DFT results

compound & system & theory & result \\
\hline
polar Pca2₁ phase of Hf0.5Zr0.5O2 with 6.25 cat.% Sc and compensating vacancies on 1.56% of O sites & (001) film, ε_xx = ε_yy = -1%, single SQS cell (Hf15Zr15Sc2O63) & r2SCAN+rVV10 & average Born effective charge of Sc 3.93 e; average Born effective charge of Hf 5.22 e; average Born effective charge of Zr 5.31 e; average Born effective charge of O -2.63 e \\
ZrO2:Sc (6.25 cat%) in the monoclinic P21/c phase with compensating V_O on 1.56% of sites & ε_xx = ε_yy = +3% referred to the polar phase's (111) plane, this phase's own lowest-energy orientation, one SQS realization, Zr30Sc2O63 & r2SCAN+rVV10 & average Born effective charge of Sc 3.92 e; average Born effective charge of Zr 5.28 e; average Born effective charge of O -2.64 e \\